Simulation summary

Within r²SCAN on HSE06 geometries, the N-N pair (N_O–N_O) in hafnium oxide (HfO2) (space group Pca2_1) (charge +3, spin 1/2, on the O site with 3 Hf at a mean 2.10 Å and the O site with 4 Hf at a mean 2.18 Å, about C1 symmetry, nucleus: O with 4 Hf at 2.14 to 2.28 Å, 4.39 Å from the atom with the most spin) (remark: the electron may be partly the host's own) is found to have a Voronoi spin population of the atom of 0.008 electrons.
Within DD-PBE0 on HSE06 geometries, P on Si's site next to Sc on Si's site in 4H-SiC (space group P63mc) (4H polytype, charge +1, spin 1/2, on the quasi-cubic site of Si and the quasi-cubic site of Si, about C1 symmetry, nucleus: P with 4 C at 1.75 to 1.83 Å, part of the defect, 5.14 Å from the atom with the most spin) is found to have a Voronoi spin population of the atom of 0.000 electrons.